a-In–Ga–Zn–O with cation ratio In:Ga:Zn = 3:1:2, In atom (bonded to 5 O at 2.07 to 2.42 Å), quenched sample no. 2, free of defects
functional: r²SCAN with semicore states
remark: such values missed their lab check, which had only other elements; a learned potential made the glass
¹¹⁵In C_Q: -278 MHz